Al₂Se₅ (I4/m, #87), +2% uniaxial strain along [100]
functional: GW (G₀W₀@HSE06)
computed min. direct gap: 2.929 eV

ordered Si₀.₂₅Ge₀.₇₅ (R3m, #160)
functional: GFN1-xTB (tight binding)
computed min. direct gap: 0.643 eV